Within r2SCAN, VCoNi2 in Amm2, orthorhombic is found to have a nearest neighbours (Co–Ni) of 2.46 Å, a nearest neighbours (Ni–Ni) of 2.47 Å, a nearest neighbours (V–Co) of 2.47 Å and a nearest neighbours (V–Ni) of 2.47 Å.
Within r2SCAN, CaRhIrSn2 in P4/nmm is found to have a nearest neighbours (Ir–Sn) of 2.59 Å, a nearest neighbours (Rh–Sn) of 2.61 Å and a nearest neighbours (Ca–Sn) of 3.40 Å.
Cs2NbBr5Cl in I4mm, tetragonal was studied in r2SCAN+rVV10, where its nearest neighbours (Nb–Cl) equals 2.38 Å, its nearest neighbours (Nb–Br) equals 2.55 Å and its nearest neighbours (Cs–Br) equals 3.73 Å.
Within r2SCAN+rVV10, Ba2BeP2 in Ibam, orthorhombic is found to have a nearest neighbours (Be–P) of 2.33 Å and a nearest neighbours (Ba–Be) of 3.12 Å.
Ti5Mn4Sn in P4/mmm was studied in r2SCAN, where its nearest neighbours (Ti–Mn) equals 2.63 Å and its nearest neighbours (Ti–Sn) equals 2.91 Å.
NiPt5 in C2/m was studied in r2SCAN, where its nearest neighbours (Pt–Pt) equals 2.71 Å and its nearest neighbours (Ni–Pt) equals 2.73 Å.
Within r2SCAN, Hf4AlGeC2 in P-6m2 is found to have a nearest neighbours (Hf–C) of 2.26 Å, a nearest neighbours (Hf–Ge) of 2.86 Å and a nearest neighbours (Hf–Al) of 2.99 Å.
Y5Mg13Zn5 in Cmcm, orthorhombic was studied in r2SCAN, where its nearest neighbours (Mg–Zn) equals 2.74 Å and its nearest neighbours (Y–Zn) equals 2.97 Å.
K3Bi3UTe8 in R-3m was studied in r2SCAN+rVV10, where its nearest neighbours (U–Te) equals 3.09 Å, its nearest neighbours (Bi–Te) equals 3.14 Å and its nearest neighbours (K–Te) equals 3.50 Å.
Within r2SCAN, Pd3Au2Sn in Cmmm, orthorhombic is found to have a nearest neighbours (Pd–Sn) of 2.70 Å and a nearest neighbours (Pd–Au) of 2.77 Å.
AcNiReO6 in P312, trigonal was studied in r2SCAN+U, where its nearest neighbours (Re–O) equals 1.88 Å, its nearest neighbours (Ni–O) equals 2.04 Å and its nearest neighbours (Ac–O) equals 2.53 Å.
Within r2SCAN, ZrTaNbIr in F-43m, cubic is found to have a nearest neighbours (Ta–Nb) of 2.83 Å, a nearest neighbours (Zr–Ir) of 2.83 Å and a nearest neighbours (Zr–Nb) of 2.83 Å.
V4Cr3Pt in P4/mmm, tetragonal was studied in r2SCAN, where its nearest neighbours (V–Cr) equals 2.54 Å and its nearest neighbours (V–Pt) equals 2.62 Å.
Within r2SCAN, ScCu5Au6 in Cmmm is found to have a nearest neighbours (Cu–Au) of 2.66 Å and a nearest neighbours (Sc–Au) of 2.77 Å.
MnAu14In in Amm2, orthorhombic was studied in r2SCAN, where its nearest neighbours (Mn–Au) equals 2.83 Å, its nearest neighbours (Au–Au) equals 2.86 Å and its nearest neighbours (Au–In) equals 2.87 Å.
Within r2SCAN, HfZrMnRu in P4mm is found to have a nearest neighbours (Hf–Ru) of 2.78 Å, a nearest neighbours (Zr–Ru) of 2.82 Å and a nearest neighbours (Hf–Mn) of 2.85 Å.
Within r2SCAN, TaMoB4 in Immm, orthorhombic is found to have a nearest neighbours (B–B) of 1.77 Å, a nearest neighbours (Mo–B) of 2.41 Å and a nearest neighbours (Ta–B) of 2.41 Å.
Within r2SCAN, Hf3Ti3Al2 in Pmmm, orthorhombic is found to have a nearest neighbours (Hf–Ti) of 2.93 Å, a nearest neighbours (Ti–Al) of 2.93 Å, a nearest neighbours (Ti–Ti) of 2.93 Å and a nearest neighbours (Hf–Hf) of 2.98 Å.
SrCa2CdBr8 in P2/m was studied in r2SCAN+rVV10, where its nearest neighbours (Cd–Br) equals 2.76 Å, its nearest neighbours (Ca–Br) equals 2.89 Å and its nearest neighbours (Sr–Br) equals 3.01 Å.
Within r2SCAN, MgTiNi2Sn2 in R3m, rhombohedral is found to have a nearest neighbours (Ni–Sn) of 2.52 Å, a nearest neighbours (Ti–Ni) of 2.55 Å and a nearest neighbours (Mg–Ni) of 2.64 Å.
C11H12O5 in P1, triclinic was studied in r2SCAN+rVV10, where its nearest neighbours (H–O) equals 1.01 Å, its nearest neighbours (C–H) equals 1.08 Å, its nearest neighbours (C–O) equals 1.23 Å and its nearest neighbours (C–C) equals 1.39 Å.
MgCoSn2V3(PO4)6 in P1, triclinic was studied in r2SCAN+U, where its nearest neighbours (P–O) equals 1.49 Å, its nearest neighbours (V–O) equals 1.84 Å, its nearest neighbours (Mg–O) equals 1.98 Å, its nearest neighbours (Co–O) equals 2.00 Å and its nearest neighbours (Sn–O) equals 2.23 Å.
Within r2SCAN, Ca2Ni3GaAs4 in P-4m2, tetragonal is found to have a nearest neighbours (Ni–As) of 2.34 Å, a nearest neighbours (Ga–As) of 2.54 Å and a nearest neighbours (Ca–As) of 3.13 Å.
Within r2SCAN, Ca3AlP3 in P2_1/c, monoclinic is found to have a nearest neighbours (Al–P) of 2.34 Å and a nearest neighbours (Ca–P) of 2.82 Å.